Calculated properties

We ran r2SCAN meta-GGA on Hf2ZrGeO8 (I-42m) (remark: signs depend on the cell's orientation) and found that its second-order non-linear optical coefficient d14 is 2.62 pm/V.
When cadmium(II) selenide (R3m) is calculated with r2SCAN meta-GGA (remark: signs depend on the cell's orientation), the second-order non-linear optical coefficient d33 is 33.5 pm/V, the second-order non-linear optical coefficient d31 is -16.1 pm/V and the second-order non-linear optical coefficient d22 is 9.25 pm/V.
We ran r2SCAN meta-GGA on barium triselenide (P-421m) (remark: signs depend on the cell's orientation) and found that its second-order non-linear optical coefficient d14 is -7.42 pm/V.
We ran r2SCAN meta-GGA on Sr2As6O11 (P1) (remark: signs depend on the cell's orientation) and found that its second-order non-linear optical coefficient d11 is -1.91 pm/V, its second-order non-linear optical coefficient d32 is 1.86 pm/V, its second-order non-linear optical coefficient d22 is 1.26 pm/V, its second-order non-linear optical coefficient d23 is 1.03 pm/V, its second-order non-linear optical coefficient d14 is -0.62 pm/V and its second-order non-linear optical coefficient d33 is 0.43 pm/V.
When Al8SiO14 (Pmc21) is calculated with r2SCAN meta-GGA (remark: signs depend on the cell's orientation), the second-order non-linear optical coefficient d32 is 0.16 pm/V, the second-order non-linear optical coefficient d31 is 0.15 pm/V and the second-order non-linear optical coefficient d33 is -0.09 pm/V.
We ran r2SCAN meta-GGA on SnSb2Se5 (P1) (remark: signs depend on the cell's orientation) and found that its second-order non-linear optical coefficient d32 is -22.7 pm/V, its second-order non-linear optical coefficient d33 is -20.3 pm/V, its second-order non-linear optical coefficient d13 is 13.8 pm/V, its second-order non-linear optical coefficient d11 is 13.7 pm/V, its second-order non-linear optical coefficient d23 is -13.4 pm/V and its second-order non-linear optical coefficient d16 is 10.5 pm/V.
When Nb3Sb2Te5 (I-43m) is calculated with r2SCAN meta-GGA (remark: signs depend on the cell's orientation), the second-order non-linear optical coefficient d14 is 11.3 pm/V.
When AgCd2AlTe4 (I-42m) is calculated with r2SCAN meta-GGA (remark: signs depend on the cell's orientation), the second-order non-linear optical coefficient d14 is -56.2 pm/V.